With PBEsol+DMFT, we obtain for CoIrScGe (F-43m) (under 20 GPa) a largest long-lived d-shell local moment in the paramagnetic state of 0.666 μB, a highest instantaneous on-site magnetic moment of the d electrons of 1.469 μB and a quasiparticle mass renormalisation of 2.113.
With PBEsol+DMFT, we obtain for Ni8CuAu3 (P-6m2) a largest long-lived d-shell local moment in the paramagnetic state of 0.440 μB, a highest instantaneous on-site magnetic moment of the d electrons of 1.034 μB and a quasiparticle mass renormalisation of 2.660.
Calculations on Mn2WB4 (Immm) with PBEsol+DMFT yield a largest long-lived d-shell local moment in the paramagnetic state of 1.303 μB and a highest instantaneous on-site magnetic moment of the d electrons of 2.230 μB.
With PBEsol+DMFT, we obtain for MoFeSr2O6 (P4/mmm) (P4/mmm configuration, 67% heteroatomic pairs) a largest long-lived d-shell local moment in the paramagnetic state of 4.498 μB and a highest instantaneous on-site magnetic moment of the d electrons of 4.556 μB.
Calculations on PbRuO3 (P63/mmc) with PBEsol+DMFT yield a largest long-lived d-shell local moment in the paramagnetic state of 1.303 μB, a highest instantaneous on-site magnetic moment of the d electrons of 2.021 μB and a quasiparticle mass renormalisation of 2.008.
Calculations on Heusler GaRu2Ti (Fm-3m) with PBEsol+DMFT yield a largest long-lived d-shell local moment in the paramagnetic state of 0.102 μB, a highest instantaneous on-site magnetic moment of the d electrons of 1.510 μB and a quasiparticle mass renormalisation of 1.154.
Calculations on Cs2NbI6 (Fm-3m) (+1.2% biaxial strain in the (110) plane) with PBEsol+DMFT yield a largest long-lived d-shell local moment in the paramagnetic state of 1.005 μB and a highest instantaneous on-site magnetic moment of the d electrons of 1.751 μB.
With PBEsol+DMFT, we obtain for Ru6Ge2Si (P-62m) a largest long-lived d-shell local moment in the paramagnetic state of 0.214 μB, a highest instantaneous on-site magnetic moment of the d electrons of 1.549 μB and a quasiparticle mass renormalisation of 1.246.
Calculations on Nb2S2SeTe (Pm) (constrained to the Ti2S2SeTe lattice) with PBEsol+DMFT yield a largest long-lived d-shell local moment in the paramagnetic state of 0.229 μB, a highest instantaneous on-site magnetic moment of the d electrons of 1.712 μB and a quasiparticle mass renormalisation of 1.123.
With PBEsol+DMFT, we obtain for Ni2Se3S (Cm) a largest long-lived d-shell local moment in the paramagnetic state of 0.079 μB, a highest instantaneous on-site magnetic moment of the d electrons of 1.095 μB and a quasiparticle mass renormalisation of 1.150.
Calculations on ZrMn6GaPb5 (P-6m2) with PBEsol+DMFT (remark: not the ground state) yield a largest long-lived d-shell local moment in the paramagnetic state of 3.488 μB and a highest instantaneous on-site magnetic moment of the d electrons of 3.647 μB.
Calculations on CoGd6Te2 (P-62m) (uniaxial [0001] strain of -3%, laterally clamped) with PBEsol+DMFT yield a largest long-lived d-shell local moment in the paramagnetic state of 0.146 μB, a highest instantaneous on-site magnetic moment of the d electrons of 1.452 μB and a quasiparticle mass renormalisation of 1.052.